DFT results

Compound	Functional	Remark	Result
amorphous silicon yttrium oxynitride (Si0.61Y0.39O0.722N0.722)	r2SCAN with HSE06's shift	a learned potential made the glass	computed Eg (Tauc) 4.39 eV; n(633 nm) 1.979
amorphous boron silicon oxynitride (B0.7Si0.3O0.825N0.55)	r2SCAN with HSE06's shift	a learned potential made the glass	computed Eg (Tauc) 5.06 eV; n(633 nm) 1.639
amorphous silicon boron oxynitride (Si0.64B0.36O0.728N0.728)	r2SCAN+rVV10	a learned potential made the glass	volumetric mass density 2.434 g/cc; E 125 GPa; mean coordination of the cations 3.61; average bond distance 1.613 Å; energy of formation ΔEf -1.81 eV/atom
amorphous Te0.5Ge0.32Se0.13S0.05	r2SCAN with HSE06's shift	a learned potential made the glass; this method failed a lab check: Tauc gap, between like materials	computed Eg (Tauc) 0.683 eV
amorphous La0.92Ba0.08Ox	r2SCAN meta-GGA	a learned potential made the glass	static relative permittivity 24.4
amorphous La41Si35Al24 oxynitride with 20% N	r2SCAN meta-GGA	a learned potential made the glass	per-atom formation energy -2.915 eV/atom
amorphous silicon lanthanum oxynitride (Si0.78La0.22O1.046N0.563)	r2SCAN meta-GGA	a learned potential made the glass	static relative permittivity 10.2
amorphous Si0.53Y0.25Al0.22O1.77	r2SCAN with HSE06's shift	a learned potential made the glass	computed Eg (Tauc) 6.39 eV; n(633 nm) 1.664